We ran PBEsol (partly with r²SCAN force constants) + T-matrix and Boltzmann transport on a hafnium atom occupying an aluminum lattice site (Hf_Al) in alpha-aluminum(III) oxide in R-3c, rhombohedral (charge +1, no free-carrier scattering, 1e20 defects/cm³, averaged over directions) (remark: the same calculation in r2SCAN missed its lab check on dopants that give free carriers; the defect's scattering is probably a little low; may not be converged in the phonon mesh) and found that its phonon thermal conductivity at 300 K with mean free paths limited to 20 nm by boundary scattering is 10.6 W/mK, its phonon thermal conductivity at 300 K with mean free paths limited to 100 nm by boundary scattering is 15.6 W/mK and its phonon thermal conductivity at 300 K with mean free paths limited to 1000 nm by boundary scattering is 21.0 W/mK.
When a carbon atom occupying a silicon lattice site (C_Si) in zinc-blende Ge0.5Si0.5 (ordered model, neutral, 1e20 defects/cm³) is calculated with r²SCAN + T-matrix and Boltzmann transport (remark: this method missed its lab check; the real, disordered material conducts heat much less well), the lattice thermal conductivity at 300 K with defect scattering from the mass difference only is 121 W/mK and the lattice thermal conductivity at 300 K with defect scattering from force-constant changes only is 92.7 W/mK.
When a tin atom occupying a carbon lattice site (Sn_C) in 4H-carborundum (4H polytype, hexagonal (h) C site, charge +1, 1 unpaired electron, no free-carrier scattering, 1e20 defects/cm³) is calculated with r²SCAN + T-matrix and Boltzmann transport (remark: this method missed its lab check on dopants that give free carriers; the defect's scattering is probably a little low; leaves out scattering by the defect's spin or reorientation; rough, as its electronic state depends on the k-points), the lattice thermal conductivity perpendicular to the c axis at 300 K is 123 W/mK and the lattice contribution to the thermal conductivity in the c direction at 300 K is 118 W/mK.
When a titanium atom occupying a gallium lattice site (Ti_Ga) in rhombohedral ZnInGaO4 (IGZO) in R3m, rhombohedral (ordered model, charge +1, no free-carrier scattering, 1e20 defects/cm³) is calculated with HSE06 (partly with r²SCAN force constants) + T-matrix and Boltzmann transport (remark: the same calculation in r2SCAN missed its lab check on dopants that give free carriers; the defect's scattering is probably a little low; the real, disordered material conducts heat much less well), the lattice thermal conductivity perpendicular to the c axis at 300 K is 27.4 W/mK and the lattice contribution to the thermal conductivity in the c direction at 300 K is 19.2 W/mK.
We ran r²SCAN + T-matrix and Boltzmann transport on a molybdenum atom occupying a boron lattice site (Mo_B) in zinc-blende boron monophosphide (charge +1, 2 unpaired electrons, no free-carrier scattering) (remark: this method missed its lab check on dopants that give free carriers; leaves out scattering by the defect's spin or reorientation) and found that its κph (T = 300 K, n_def = 1 × 10¹⁷ cm⁻³) is 467 W/mK, its 300 K lattice thermal conductivity at a defect density of 1E18 cm-3 is 433 W/mK, its kL (300 K, defect conc. 1e19 cm⁻³) is 310 W/mK and its κph (T = 300 K, N_def = 1 × 10²⁰ cm⁻³) is 127 W/mK.
We ran r²SCAN + T-matrix and Boltzmann transport on substitutional germanium (Ge_Si) in diamond cubic elemental silicon (neutral) (remark: this method missed its lab check) and found that its κph (T = 300 K, n_def = 1 × 10¹⁷ cm⁻³) is 165 W/mK, its 300 K lattice thermal conductivity at a defect density of 1E18 cm-3 is 163 W/mK, its kL (300 K, defect conc. 1e19 cm⁻³) is 149 W/mK, its κph (T = 300 K, N_def = 1 × 10²⁰ cm⁻³) is 102 W/mK and its kL (300 K, defect conc. 1e21 cm⁻³) is 44.0 W/mK.
When a lanthanum atom occupying a silicon lattice site (La_Si) in β-trisilicon tetranitride (charge -1, La relaxed off the site, like an interstitial beside a vacancy, no free-carrier scattering, 1e20 defects/cm³, averaged over directions) is calculated with HSE06 (partly with r²SCAN force constants) + T-matrix and Boltzmann transport (remark: the same calculation in r2SCAN missed its lab check on dopants that give free carriers; this method makes the pure crystal's conductivity far too high), the lattice thermal conductivity at 300 K with defect scattering from the mass difference only is 78.1 W/mK.
We ran HSE06 (partly with r²SCAN force constants) + T-matrix and Boltzmann transport on substitutional platinum (Pt_C) in cubic diamond (carbon) (charge +1, 1 unpaired electron, no free-carrier scattering, 1e20 defects/cm³) (remark: the same calculation in r2SCAN missed its lab check on dopants that give free carriers; leaves out scattering by the defect's spin or reorientation; rough, as its electronic state depends on the k-points; the force constants are rough) and found that its phonon thermal conductivity at 300 K with mean free paths limited to 20 nm by boundary scattering is 61.3 W/mK, its phonon thermal conductivity at 300 K with mean free paths limited to 100 nm by boundary scattering is 155 W/mK and its phonon thermal conductivity at 300 K with mean free paths limited to 1000 nm by boundary scattering is 261 W/mK.
When an indium atom occupying a beryllium lattice site (In_Be) in alpha-beryllium monoxide (charge -1, no free-carrier scattering, 1e20 defects/cm³, averaged over directions) is calculated with r²SCAN + T-matrix and Boltzmann transport (remark: this method missed its lab check on dopants that give free carriers; the defect's scattering is probably a little low), the phonon thermal conductivity at 300 K with mean free paths limited to 20 nm by boundary scattering is 35.6 W/mK, the phonon thermal conductivity at 300 K with mean free paths limited to 100 nm by boundary scattering is 63.1 W/mK and the phonon thermal conductivity at 300 K with mean free paths limited to 1000 nm by boundary scattering is 84.4 W/mK.
When a tantalum atom occupying a hafnium lattice site (Ta_Hf) in baddeleyite-type hafnium(IV) oxide (charge +1, no free-carrier scattering, 1e20 defects/cm³, averaged over directions) is calculated with HSE06 (partly with r²SCAN force constants) + T-matrix and Boltzmann transport (remark: the same calculation in r2SCAN missed its lab check on dopants that give free carriers; the defect's scattering is probably a little low; the change in the bonds probably reaches beyond the atoms calculated; the host's anharmonic force constants fit less well than usual), the lattice thermal conductivity at 300 K with defect scattering from force-constant changes only is 12.8 W/mK.
When a boron atom occupying an indium lattice site (B_In) in zinc-blende indium monophosphide in F-43m, cubic (neutral, 1e20 defects/cm³) is calculated with PBEsol (partly with r²SCAN force constants) + T-matrix and Boltzmann transport (remark: the same calculation in r2SCAN missed its lab check), the lattice thermal conductivity at 300 K with defect scattering from the mass difference only is 28.7 W/mK and the lattice thermal conductivity at 300 K with defect scattering from force-constant changes only is 26.2 W/mK.
When a zinc atom occupying an indium lattice site (Zn_In) in bixbyite diindium trioxide in Ia-3, cubic (C2-symmetric In site, charge -1, no free-carrier scattering) is calculated with r²SCAN + T-matrix and Boltzmann transport (remark: this method missed its lab check on dopants that give free carriers; the defect's scattering is probably a little low), the κph (T = 300 K, n_def = 1 × 10¹⁷ cm⁻³) is 13.4 W/mK, the 300 K lattice thermal conductivity at a defect density of 1E18 cm-3 is 13.4 W/mK, the kL (300 K, defect conc. 1e19 cm⁻³) is 13.4 W/mK, the κph (T = 300 K, N_def = 1 × 10²⁰ cm⁻³) is 12.8 W/mK and the kL (300 K, defect conc. 1e21 cm⁻³) is 9.97 W/mK.
We ran HSE06 (partly with r²SCAN force constants) + T-matrix and Boltzmann transport on Ti on B's site in BN in F-43m (charge +1, no free-carrier scattering) (remark: the same calculation in r2SCAN missed its lab check on dopants that give free carriers; the defect's scattering is probably a little low; from a small supercell, whose images affect the defect strongly) and found that its κph (T = 300 K, n_def = 1 × 10¹⁷ cm⁻³) is 900 W/mK, its 300 K lattice thermal conductivity at a defect density of 1E18 cm-3 is 862 W/mK, its kL (300 K, defect conc. 1e19 cm⁻³) is 693 W/mK, its κph (T = 300 K, N_def = 1 × 10²⁰ cm⁻³) is 346 W/mK and its kL (300 K, defect conc. 1e21 cm⁻³) is 106 W/mK.
When a vanadium atom occupying an aluminum lattice site in 2H-aluminium nitride (neutral, 2 unpaired electrons, 1e20 defects/cm³, averaged over directions) is calculated with PBEsol (partly with r²SCAN force constants) + T-matrix and Boltzmann transport (remark: the same calculation in r2SCAN missed its lab check; leaves out scattering by the defect's spin or reorientation), the lattice thermal conductivity at 300 K with defect scattering from the mass difference only is 225 W/mK and the lattice thermal conductivity at 300 K with defect scattering from force-constant changes only is 219 W/mK.
When an interstitial iron atom (Fe_i) in monoclinic gallium sesquioxide (charge +1, 3 unpaired electrons, no free-carrier scattering, 1e20 defects/cm³, averaged over directions) is calculated with PBEsol (partly with r²SCAN force constants) + T-matrix and Boltzmann transport (remark: the same calculation in r2SCAN missed its lab check on dopants that give free carriers; the defect's scattering is probably a little low; leaves out scattering by the defect's spin or reorientation; rough, as an atom is too loosely held to be harmonic), the phonon thermal conductivity at 300 K including only the defect's force-constant perturbation and not its mass is 12.8 W/mK.
We ran HSE06 (partly with r²SCAN force constants) + T-matrix and Boltzmann transport on As on Zn's site in wurtzite ZnO in P63mc (charge +3, no free-carrier scattering, 1e20 defects/cm³) (remark: the same calculation in r2SCAN missed its lab check on dopants that give free carriers; the defect's scattering is probably a little low) and found that its lattice thermal conductivity perpendicular to the c axis at 300 K is 28.1 W/mK and its lattice contribution to the thermal conductivity in the c direction at 300 K is 27.2 W/mK.
When a zirconium atom occupying a gallium lattice site (Zr_Ga) in wurtzite gallium mononitride in P6_3mc, hexagonal (charge +1, no free-carrier scattering, averaged over directions) is calculated with r²SCAN + T-matrix and Boltzmann transport (remark: this method missed its lab check on dopants that give free carriers; the defect's scattering is probably a little low), the κph (T = 300 K, n_def = 1 × 10¹⁷ cm⁻³) is 240 W/mK, the 300 K lattice thermal conductivity at a defect density of 1E18 cm-3 is 239 W/mK, the kL (300 K, defect conc. 1e19 cm⁻³) is 223 W/mK, the κph (T = 300 K, N_def = 1 × 10²⁰ cm⁻³) is 153 W/mK and the kL (300 K, defect conc. 1e21 cm⁻³) is 58.6 W/mK.
When an iron atom occupying a gallium lattice site (Fe_Ga) in zinc-blende gallium monoarsenide (neutral, 5 unpaired electrons, 1e20 defects/cm³) is calculated with PBEsol (partly with r²SCAN force constants) + T-matrix and Boltzmann transport (remark: the same calculation in r2SCAN missed its lab check; leaves out scattering by the defect's spin or reorientation; the change in the bonds probably reaches beyond the atoms calculated), the phonon thermal conductivity at 300 K with mean free paths limited to 20 nm by boundary scattering is 5.56 W/mK, the phonon thermal conductivity at 300 K with mean free paths limited to 100 nm by boundary scattering is 11.5 W/mK and the phonon thermal conductivity at 300 K with mean free paths limited to 1000 nm by boundary scattering is 20.8 W/mK.
We ran PBEsol (partly with r²SCAN force constants) + T-matrix and Boltzmann transport on substitutional selenium (Se_Ge) in α-germanium (charge +1, 1 unpaired electron, no free-carrier scattering) (remark: the same calculation in r2SCAN missed its lab check on dopants that give free carriers; leaves out scattering by the defect's spin or reorientation; from a small supercell, whose images affect the defect strongly; the host's gap nearly or wholly closes in this functional; sensitive to a small gap between the defect's levels) and found that its κph (T = 300 K, n_def = 1 × 10¹⁷ cm⁻³) is 49.9 W/mK, its 300 K lattice thermal conductivity at a defect density of 1E18 cm-3 is 49.6 W/mK, its kL (300 K, defect conc. 1e19 cm⁻³) is 47.1 W/mK, its κph (T = 300 K, N_def = 1 × 10²⁰ cm⁻³) is 35.0 W/mK and its kL (300 K, defect conc. 1e21 cm⁻³) is 15.5 W/mK.
When a fluorine atom occupying an oxygen lattice site (F_O) in monoclinic zirconium(IV) oxide (threefold O site, charge +1, no free-carrier scattering, 1e20 defects/cm³, averaged over directions) is calculated with PBEsol (partly with r²SCAN force constants) + T-matrix and Boltzmann transport (remark: the same calculation in r2SCAN missed its lab check on dopants that give free carriers; the host's anharmonic force constants fit less well than usual), the lattice thermal conductivity at 300 K with defect scattering from the mass difference only is 10.7 W/mK.
We ran HSE06 (partly with r²SCAN force constants) + T-matrix and Boltzmann transport on a beryllium atom occupying an aluminum lattice site (Be_Al) in zinc-blende aluminium arsenide in F-43m, cubic (charge -1, no free-carrier scattering, 1e20 defects/cm³) (remark: the same calculation in r2SCAN missed its lab check on dopants that give free carriers; the defect's scattering is probably a little low) and found that its lattice thermal conductivity at 300 K with defect scattering from force-constant changes only is 86.4 W/mK.
We ran HSE06 (partly with r²SCAN force constants) + T-matrix and Boltzmann transport on Sb on Al's site in zinc-blende AlP in F-43m (charge +2, no free-carrier scattering, 1e20 defects/cm³) (remark: the same calculation in r2SCAN missed its lab check on dopants that give free carriers) and found that its lattice thermal conductivity at 300 K with defect scattering from the mass difference only is 46.2 W/mK.
When a gold atom occupying a tin lattice site (Au_Sn) in rutile tin(IV) oxide in P4_2/mnm, tetragonal (charge +1, no free-carrier scattering, 1e20 defects/cm³) is calculated with HSE06 (partly with r²SCAN force constants) + T-matrix and Boltzmann transport (remark: the same calculation in r2SCAN missed its lab check on dopants that give free carriers; the defect's scattering is probably a little low), the lattice thermal conductivity perpendicular to the c axis at 300 K is 34.9 W/mK and the lattice contribution to the thermal conductivity in the c direction at 300 K is 52.4 W/mK.
We ran PBEsol (partly with r²SCAN force constants) + T-matrix and Boltzmann transport on Mg on Al's site in AlSb in F-43m (charge -1, no free-carrier scattering, 1e20 defects/cm³) (remark: the same calculation in r2SCAN missed its lab check on dopants that give free carriers; the defect's scattering is probably a little low) and found that its lattice thermal conductivity at 300 K with defect scattering from force-constant changes only is 26.2 W/mK.
We ran r²SCAN + T-matrix and Boltzmann transport on a silicon atom occupying an arsenic lattice site (Si_As) in cubic indium monoarsenide in F-43m, cubic (charge -1, no free-carrier scattering, 1e20 defects/cm³) (remark: this method missed its lab check on dopants that give free carriers; the defect's scattering is probably a little low; the host's gap nearly or wholly closes in this functional) and found that its phonon thermal conductivity at 300 K with mean free paths limited to 20 nm by boundary scattering is 3.14 W/mK, its phonon thermal conductivity at 300 K with mean free paths limited to 100 nm by boundary scattering is 6.84 W/mK and its phonon thermal conductivity at 300 K with mean free paths limited to 1000 nm by boundary scattering is 13.9 W/mK.